## Ta2Na2O3S3 in R3
DFT (PBE) results
mean atomic volume: 17 A^3/atom

## InLiO (indium lithium oxide) in P4/mmm, under 2.5 GPa pressure
PET-MAD-S 1.6 (machine-learned potential) results
lowest Γ-point phonon frequency excluding acoustic modes (imaginary reported as negative): 145.5 1/cm

## PbZn3SSe2Te in Pm
DFT (PBE) results
remark: doubtful
effective mass of electrons: 0.18 m0

## Na5PF2 in P4/mmm, at 3 GPa
r2SCAN+D3(BJ) results
remark: doubtful
average DOS within approximately ±0.2 eV of the Fermi level: 0.056 states/eV per atom

## OsTcO6 in P4/mmm
PET-OMat-S (machine-learned potential) results
elastic constant C44: 69.29 GPa

## RbCl (rubidium chloride) in Fm-3m, in the KCl lattice
HSE06@PBE results
theoretical energy gap: 6.8 eV
expt.: unstrained RbCl (NaCl type, Fm-3m): band gap 8.2 eV

## HfGeO4 in Pmmm
DFT (PBE) results
harmonic mean of the directional hole effective masses: 2.028 m0
Voigt–Reuss–Hill shear modulus: 102.0 GPa
isotropic Young's modulus in the Voigt–Reuss–Hill (VRH) scheme: 261.3 GPa
Hill-averaged Poisson ratio: 0.281
isotropic aggregate VP: 6.616 km s⁻¹

## Co-Fe compound CoFe in Cmmm
DFT (PBE) results
remark: doubtful: it includes the strain energy of another functional's geometry
ΔEf: 0.0 eV atom⁻¹

## AlGa3As3Sb in Cm, +1.6% strain along the [001] axis, no transverse cell relaxation
DFT (PBEsol) results
strain energy per atom: 2.173 meV atom⁻¹
uniaxial normal stress (compression negative): 1.902 GPa

## tetragonal ZrSrO3 in I4/mcm
SevenNet-0 (machine-learned potential) results
ΔE (vs. Pm-3m phase): -42.18 meV atom⁻¹

## Ba2CoGaF9 (barium cobalt gallium fluoride) in P21
PBE+U results
largest single-site spin moment (m_max): 2.780 μB

## CaLi2GeO4 in I-42m, -1.5% equibiaxial strain in (001), other strain components zero
HSE06@PBE results
theoretical energy gap: 6.3 eV

## Mo2S3Te in Imm2, +2.25% equibiaxial strain in (010), other strain components zero
PBE+D3(BJ) results
average distance from each atom to its closest neighbor: 2.466 Å
distance from tellurium to the closest atom in its first coordination shell: 2.701 Å
maximum first-shell bond length around tellurium: 2.710 Å

## Al4SbAs3 in P-43m
PET-OMat-S+D3(BJ) (machine-learned potential) results
mean atomic volume: 24 A^3/atom

## V2WTa2C5 (vanadium tungsten tantalum carbide) in R-3m
rev-vdW-DF2 results
mean atomic volume: 10 A^3/atom

## ZnIn2SnO6 (zinc indium tin oxide) in P-6m2
r2SCAN meta-GGA results
mean atomic volume: 13 A^3/atom